First-principles data

Task: estimate the PBEsol result for NbOI₂-structured monolayer NbOCl₂ (at -1% biaxial strain, in a form with no polar shift, on the polar form's lattice) (remark: not checked against measurements).
Answer: E_rel (reference: polar structure) 7.54 meV per 8-atom cell

Q: What does PBEsol give for NbOI₂-structured monolayer TiOBr₂ (in a form with the cell's two metals shifted opposite ways, on the polar form's lattice) (remark: not checked against measurements)?
A: The E_rel (reference: polar structure) is 5.22 meV per 8-atom cell.

Task: estimate the LDA result for an NbOI2-type monolayer of NbOClBr (Cl and Br on alternate bridges, with the metals paired across Cl) (in a form with no polar shift, on its own relaxed lattice) (remark: not checked against measurements).
Answer: E_rel (reference: polar structure) 0.25 meV per 8-atom cell

Q: What does r²SCAN+rVV10 give for an NbOI2-type monolayer of ZrOF2 (lowest form kept from a search in a 1×1 cell, on the polar form's lattice, space group Pmma) (remark: not checked against measurements; it has no polar well; only roughly relaxed, and may have returned to the polar or another known form)?
A: The E_rel (reference: polar structure) is -245.00 meV per 8-atom cell, the magnitude of the electrostatic potential drop across it is 0.00 V and the vertical distance between the topmost and bottommost atoms is 2.42 Å.

Q: What does PBEsol give for NbOI₂-structured monolayer NbOF₂ (in a form with the cell's two metals shifted opposite ways, on its own relaxed lattice) (remark: not checked against measurements)?
A: The E_rel (reference: polar structure) is -13.47 meV per 8-atom cell.